Computed values

Crystal & System & Theory & Remark & -1/-2 CTL referenced to the VBM of amorphous Al$_2$O$_3$ [eV] \\
\hline
vacant O site near the boundary between non-crystalline Al$_2$O$_3$ and non-crystalline SiO$_2$ & 2.6 Å into the a-Al$_2$O$_3$ from interface 1 & HSE & one site in one model; a metastable level; the glass itself may hold the carrier; includes a wider rearrangement of the stack; this method missed its lab check & 4.58 \\